parallel bilayer of Bi2Te3 midway between AbCaB CaBcA and AbCaB AbCaB stacking, stacking listed bottom to top, anions in uppercase
functional: r2SCAN+rVV10
remark: not checked against measurements
energy relative to AbCaB CaBcA stacking: 40.69 meV per unit cell
spacing of the atomic planes bounding the van der Waals gap: 3.282 Å

bond cleavage in CH3CH2I* to yield CH3CHI* and H* on Ir(111) with an acetylacetonate adlayer of 3.1 ligands nm⁻², 1.61 nm² cell, acac: acetylacetonate
functional: harmonic transition-state theory on RPBE//rev-vdW-DF2
remark: the layer has a lower arrangement that the search missed; the layer rearranges into a higher form than its reference, and a lower one may exist; the search may have missed a lower arrangement of the layer; the reactant is unbound in this method, so this means little
decadic logarithm of the forward rate coefficient in s⁻¹ at 200 °C: -23.1
decadic logarithm of the forward rate coefficient in s⁻¹ at 300 °C: -17.0
decadic logarithm of the forward rate coefficient in s⁻¹ at 400 °C: -12.8